Simulation summary

antipolar orthorhombic (Pbca) HfO2 doped with 6.25 cat.% Gd, charge-compensated by oxygen vacancies on 1.56% of the O sites, clamped to the polar phase's (111) plane at -1% biaxial strain, in its own lowest orientation, one quasi-random Hf30Gd2O63 cell / r²SCAN+rVV10 (remark: not checked against measurements) / energy difference from the polar Pca2_1 film, E − E_film(Pca2_1): -16.1 meV per formula unit
polar Pca2₁ Hf0.5Zr0.5O2 containing Er on 6.25% of cation sites together with compensating O-site vacancies on 1.56% of O sites, clamped to the polar phase's (111) plane at +2% biaxial strain, in its own lowest orientation, one quasi-random Hf15Zr15Er2O63 cell / r²SCAN+rVV10 (remark: not checked against measurements) / energy difference from the polar Pca2_1 film, E − E_film(Pca2_1): 0.0 meV per formula unit
Pca2₁ ZrO2 with 6.25% Sn on the cation sites, clamped to the polar phase's (111) plane at +2% biaxial strain, in its own lowest orientation, one quasi-random Zr30Sn2O64 cell / HSE06 on r²SCAN+rVV10 geometries (remark: not checked against measurements) / energy difference from the polar Pca2_1 film, E − E_film(Pca2_1): 0.0 meV per formula unit
Y-doped tetragonal (P42/nmc) Hf0.5Zr0.5O2 with Y on 12.5% of cation sites and compensating vacancies on 3.12% of O sites, clamped to the polar phase's (001) plane at 0% biaxial strain, in its own lowest orientation, one quasi-random Hf14Zr14Y4O62 cell / r²SCAN+rVV10 (remark: this method missed its lab check; the tetragonal cell is distorted, and is tetragonal only on average) / energy difference from the polar Pca2_1 film, E − E_film(Pca2_1): 6.8 meV per formula unit
polar o-phase of Hf0.5Zr0.5O2 (Pca2₁), clamped to the polar phase's (101) plane at -1% biaxial strain, in its own lowest orientation, one quasi-random Hf16Zr16O64 cell / DFT-PBEsol (remark: not checked against measurements) / energy difference from the polar Pca2_1 film, E − E_film(Pca2_1): 0.0 meV per formula unit
m-phase ZrO2 with P21/c symmetry, clamped to the polar phase's (011) plane at -1% biaxial strain, in its own lowest orientation / DFT (LDA) (remark: not checked against measurements) / energy difference from the polar Pca2_1 film, E − E_film(Pca2_1): 23.2 meV per formula unit
ferroelectric Pca21-phase Hf0.5Zr0.5O2 with uncompensated V_O (1.56% of O sites), clamped to the polar phase's (001) plane at +2% biaxial strain, in its own lowest orientation, one quasi-random Hf16Zr16O63 cell / DFT-PBEsol (remark: not checked against measurements) / energy difference from the polar Pca2_1 film, E − E_film(Pca2_1): -8.5 meV per formula unit
polar Pca2₁ ZrO2 containing La on 6.25% of cation sites together with compensating O-site vacancies on 1.56% of O sites, clamped to the polar phase's (111) plane at 0% biaxial strain, in its own lowest orientation, one quasi-random Zr30La2O63 cell / r²SCAN+rVV10 (remark: not checked against measurements) / energy difference from the polar Pca2_1 film, E − E_film(Pca2_1): 0.0 meV per formula unit
Hf0.5Zr0.5O2 in the antipolar orthorhombic Pbca structure with a non-compensated O vacancy content of 3.12% (per O site), clamped to the polar phase's (001) plane at -2% biaxial strain, in its own lowest orientation, one quasi-random Hf16Zr16O62 cell / DFT-PBEsol (remark: not checked against measurements) / energy difference from the polar Pca2_1 film, E − E_film(Pca2_1): -41.8 meV per formula unit
ZrO2 with the monoclinic P21/c structure, Nd acceptors on 6.25% of the cation sublattice, O-site vacancies (1.56%) providing charge compensation, clamped to the polar phase's (111) plane at 0% biaxial strain, in its own lowest orientation, one quasi-random Zr30Nd2O63 cell / DFT-PBEsol (remark: not checked against measurements) / energy difference from the polar Pca2_1 film, E − E_film(Pca2_1): 54.8 meV per formula unit
ZrO2 with the monoclinic P21/c structure, Ga acceptors on 6.25% of the cation sublattice, O-site vacancies (1.56%) providing charge compensation, clamped to the polar phase's (001) plane at -2% biaxial strain, in its own lowest orientation, one quasi-random Zr30Ga2O63 cell / r²SCAN+rVV10 (remark: not checked against measurements) / energy difference from the polar Pca2_1 film, E − E_film(Pca2_1): -21.2 meV per formula unit
ZrO2 with the monoclinic P21/c structure, Be acceptors on 3.12% of the cation sublattice, O-site vacancies (1.56%) providing charge compensation, clamped to the polar phase's (001) plane at 0% biaxial strain, in its own lowest orientation, one quasi-random Zr31BeO63 cell / r²SCAN+rVV10 (remark: not checked against measurements) / energy difference from the polar Pca2_1 film, E − E_film(Pca2_1): -38.8 meV per formula unit
HfO2 with the monoclinic P21/c structure, Y acceptors on 6.25% of the cation sublattice, O-site vacancies (1.56%) providing charge compensation, clamped to the polar phase's (001) plane at -1% biaxial strain, in its own lowest orientation, one quasi-random Hf30Y2O63 cell / DFT-PBEsol (remark: not checked against measurements) / energy difference from the polar Pca2_1 film, E − E_film(Pca2_1): -39.0 meV per formula unit
La/Ta-codoped HfO2 in the antipolar Pbca phase, 6.25 cation% La and 6.25 cation% Ta, clamped to the polar phase's (001) plane at +2% biaxial strain, in its own lowest orientation, one quasi-random Hf28La2Ta2O64 cell / DFT-PBEsol (remark: not checked against measurements) / energy difference from the polar Pca2_1 film, E − E_film(Pca2_1): -17.8 meV per formula unit
antipolar orthorhombic (Pbca) Hf0.5Zr0.5O2 doped with 6.25 cat.% Ca, charge-compensated by oxygen vacancies on 3.12% of the O sites, clamped to the polar phase's (111) plane at -2% biaxial strain, in its own lowest orientation, one quasi-random Hf15Zr15Ca2O62 cell / DFT (LDA) (remark: not checked against measurements) / energy difference from the polar Pca2_1 film, E − E_film(Pca2_1): -20.2 meV per formula unit
Pca2₁ HfO2 with 12.5% Ti on the cation sites, clamped to the polar phase's (001) plane at -2% biaxial strain, in its own lowest orientation, one quasi-random Hf28Ti4O64 cell / HSE06 on r²SCAN+rVV10 geometries (remark: not checked against measurements) / energy difference from the polar Pca2_1 film, E − E_film(Pca2_1): -31.2 meV per formula unit